Computed values

RPBE+D3 predicts that zincblende GaP (+2.4% biaxial strain parallel to (001)) has a computed smallest direct gap of 1.315 eV. Experiment gives unstrained GaP (F-43m) a smallest direct gap of 2.9 eV (300 K).
r²SCAN predicts that ordered AlP₀.₅As₀.₅ in F4̄3m, no. 216 has a bulk modulus of 83 GPa.